## MgPd6Zn in P4/mmm
r²SCAN results
states at the Fermi level per eV per atom of its element (Pd 4d): 1.09
states at the Fermi level per eV per atom of its element (Zn 3d): 0.012